Computed values

## Ni₂Fe (001) (Cmcm), 3.5 Å film
r²SCAN results
average DOS within approximately ±0.2 eV of the Fermi level: 1.110 states/eV per atom
spin polarisation of the electronic states near the Fermi level: -70.60 %
largest single-site spin moment (m_max): 3.285 μ_B

## Ti₂ScN₂ (010) (Immm), 8.2 Å film
r²SCAN results
average DOS within approximately ±0.2 eV of the Fermi level: 0.610 states/eV per atom

## IrRu₂Sc₃, (101̄0)-cut slab, about 8 Å thick ({211} on the underlying cubic axes)
LDA results
average DOS within approximately ±0.2 eV of the Fermi level: 0.724 states/eV per atom

## NiRh₂Mg (100) (I4̄m2), 3.7 Å film
PBEsol results
average DOS within approximately ±0.2 eV of the Fermi level: 1.588 states/eV per atom

## Al₂Cu₄Ni (112̄0) (R3m), 5.3 Å film
HSE06 results
average DOS within approximately ±0.2 eV of the Fermi level: 0.340 states/eV per atom

## In₃CuSr (100) (I4mm), 6.7 Å film
r²SCAN results
average DOS within approximately ±0.2 eV of the Fermi level: 0.527 states/eV per atom

## PdBaGe (001) (P2₁3), 10.1 Å film
HISS results
average DOS within approximately ±0.2 eV of the Fermi level: 0.536 states/eV per atom

## PtIr₃ (112̄0) (R3̄m), 8.2 Å film
LDA results
average DOS within approximately ±0.2 eV of the Fermi level: 1.267 states/eV per atom

## VK₂Br₆, (111)-cut slab, about 12 Å thick (on the ordered crystal's own axes)
r²SCAN results
remark: doubtful: the average over energy may be far from the value at the Fermi level itself, and can even change the other way
average DOS within approximately ±0.2 eV of the Fermi level: 0.521 states/eV per atom

## CuSc₃O (110) (Cmcm), 6.3 Å film
HSE06 results
average DOS within approximately ±0.2 eV of the Fermi level: 0.550 states/eV per atom

## YLaSeS (112̄0) (R3m), 12.1 Å film
LDA results
average DOS within approximately ±0.2 eV of the Fermi level: 0.464 states/eV per atom

## NiPt₃ (110) (Pmmm), 6.6 Å film
LDA results
average DOS within approximately ±0.2 eV of the Fermi level: 2.085 states/eV per atom
spin polarisation of the electronic states near the Fermi level: -36.15 %
largest single-site spin moment (m_max): 0.828 μ_B

## In₂AgSc₃ (101̄0) (P3̄m1), 12.8 Å film
HSEsol results
average DOS within approximately ±0.2 eV of the Fermi level: 0.499 states/eV per atom

## GaTi₂C (112̄0) (R3̄m), 7.6 Å film
MS1 results
average DOS within approximately ±0.2 eV of the Fermi level: 0.650 states/eV per atom

## Ag₄Au₄Pd (I4/mmm)
PBEsol results
average DOS within approximately ±0.2 eV of the Fermi level: 0.253 states/eV per atom
VRH shear modulus G: 42.32 GPa
polycrystalline Young's modulus (Hill): 116.2 GPa
C11: 211.1 GPa
C12: 103.0 GPa
C13: 138.5 GPa

## CuNi₂Mn (I4/mmm)
HSE06 results
average DOS within approximately ±0.2 eV of the Fermi level: 0.339 states/eV per atom
spin polarisation of the electronic states near the Fermi level: -34.52 %
largest single-site spin moment (m_max): 3.954 μ_B

## TaCo2Ni (R-3m), (0001) surface, 12.3 Å film
PBEsol results
average DOS within approximately ±0.2 eV of the Fermi level: 0.877 states/eV per atom
spin polarisation of the electronic states near the Fermi level: -53.78 %
largest single-site spin moment (m_max): 0.836 μ_B

## La₃PSe₂ (001) (Immm), 6.4 Å film
r²SCAN results
average DOS within approximately ±0.2 eV of the Fermi level: 0.366 states/eV per atom

## ZnAgSrSi₂ (100) (I4̄m2), 6.4 Å film
HSE03 results
average DOS within approximately ±0.2 eV of the Fermi level: 0.375 states/eV per atom

## Bi₂NdLi₃ (101̄0) (P3̄m1), 4.0 Å film
PBEsol results
average DOS within approximately ±0.2 eV of the Fermi level: 1.113 states/eV per atom
largest single-site spin moment (m_max): 3.409 μ_B

## InPt₂Sr₂ (010) (C2/c), 8.9 Å film
GAM results
average DOS within approximately ±0.2 eV of the Fermi level: 0.525 states/eV per atom

## ZnRh₂Ba (112̄0) (R3m), 8.7 Å film
HISS+SOC results
average DOS within approximately ±0.2 eV of the Fermi level: 0.335 states/eV per atom

## Y3Se2 (R-3c), (10-10) surface, 7.9 Å film
PBEsol results
average DOS within approximately ±0.2 eV of the Fermi level: 0.835 states/eV per atom

## RhKF₆ (R3̄m)
BLYP results
average DOS within approximately ±0.2 eV of the Fermi level: 0.796 states/eV per atom
spin polarisation of the electronic states near the Fermi level: -99.97 %
largest single-site spin moment (m_max): 1.111 μ_B

## FeCoPt (P-6m2), (11-20) surface, 10.2 Å film
r²SCAN results
average DOS within approximately ±0.2 eV of the Fermi level: 0.587 states/eV per atom
spin polarisation of the electronic states near the Fermi level: -58.01 %
largest single-site spin moment (m_max): 3.172 μ_B

## InPt₂U₂ (P4/mbm)
PBEsol+D3(BJ)-ATM results
remark: not the ground state
average DOS within approximately ±0.2 eV of the Fermi level: 2.497 states/eV per atom
spin polarisation of the electronic states near the Fermi level: 67.64 %
largest single-site spin moment (m_max): 1.412 μ_B

## HfZr2C3 (I4/mmm), (110) surface, 9.3 Å film
HSE06 results
average DOS within approximately ±0.2 eV of the Fermi level: 0.111 states/eV per atom

## CuAgLa₂ (010) (Pmn2₁), 15.0 Å film
HSE06 results
average DOS within approximately ±0.2 eV of the Fermi level: 0.661 states/eV per atom

## AlFeGe (P4/nmm)
AM05 results
average DOS within approximately ±0.2 eV of the Fermi level: 0.608 states/eV per atom

## TlSe-type In₀.₅Ga₀.₅Se (100), 12.1 Å film
r²SCAN results
average DOS within approximately ±0.2 eV of the Fermi level: 0.165 states/eV per atom

## CaNiGe (P4/nmm)
HSE06 results
average DOS within approximately ±0.2 eV of the Fermi level: 0.526 states/eV per atom

## InZn₂Mg₃, (110)-cut slab, about 9 Å thick (on the ordered crystal's own axes), with Li for the outermost Mg
r²SCAN results
average DOS within approximately ±0.2 eV of the Fermi level: 0.339 states/eV per atom